{"formula": "BaCaPt2Sn2", "sg": "#164", "xc": "HSE06", "calculated band gap E_g [eV]": 0.0}
{"formula": "CsCu2F4", "sg": "#15", "xc": "r2SCAN+U", "electron occupation of the 5p subshell per cesium atom": 6.0, "Cs 5p-band center vs. VBM (occupied states) [eV]": -7.94, "electron occupation of the 3d subshell per copper atom": 9.5, "Cu 3d-band center vs. VBM (occupied states) [eV]": -3.13, "electron occupation of the 2p subshell per fluorine atom": 5.7, "F 2p-band center vs. VBM (occupied states) [eV]": -5.14}